Computed values

## t-Hf$_{0.5}$Zr$_{0.5}$O$_{2}$:Sr (P42/nmc) with 3.12% Sr on the cation sublattice and 1.56% charge-compensating V_O on the O sublattice, lattice-matched to the polar phase's (111) plane under +2% biaxial strain, own minimum-energy orientation, cation disorder from a single Zr$_{16}$Hf$_{15}$SrO$_{63}$ SQS
r2SCAN+rVV10 results
remark: this method missed its lab check; the tetragonal cell is distorted, and is tetragonal only on average
energy relative to the polar orthorhombic Pca2_1 film: 20.8 meV per formula unit

## bixbyite yttrium(III) oxide, calcium on the yttrium site, 6-coordinate Y site, mean Y–O bond length 2.28 Å, spin-only moments 2 μB (charge +1) and 1 μB (charge 0)
HSE06 results
remark: the same atoms are lower as another defect; such values missed their lab check
effective mode energy in charge state +1, one-dimensional +1/0 configuration coordinate: 29 meV
Franck–Condon energy E$_{FC}$ in final charge state 0, from the ground-state geometry of initial charge state +1: 1.19 eV
Huang–Rhys factor for lattice relaxation after the charge-state change +1 → 0, evaluated in charge state 0: 29
effective mode energy in charge state 0, one-dimensional +1/0 configuration coordinate: 35 meV

## the reaction Rh(C2H4)2(Cp)* → Rh(cyclo[CCHCHCHCH])(C2H4)2* + H* on Rh(100)
harmonic transition-state theory on r2SCAN+rVV10//rev-vdW-DF2 results
remark: the same calculation in rev-vdW-DF2 missed its lab check on barriers; an adsorbate's ring lies on the surface, and has nearly left its metal; the barrier may be far too high, as the path may not begin at the reactant's lowest pose
log10(k$_{1}$/s⁻¹), forward step, T = 200 °C: 10.0
log10(k$_{1}$/s⁻¹), forward step, T = 300 °C: 10.4
log10(k$_{1}$/s⁻¹), forward step, T = 400 °C: 10.7
base-10 logarithm of the per-site reverse rate constant in s⁻¹ at 300 °C and unit coverages: 3.8

## Si diffusion along the coincidence interface of Cu(111) with N-terminated WC-type TaN(0001), matched at 4:3 surface cells, rotated by 30°, TaN strained by -0.6% and -0.6%
r2SCAN results
remark: this method missed its lab check; an idealized interface
ΔE$_{sub}$ of Si relative to the most stable Si state there: 0.00 eV
energy difference between the substitutional Si–vacancy pair on Cu sites and the most stable state of Si there: 0.32 eV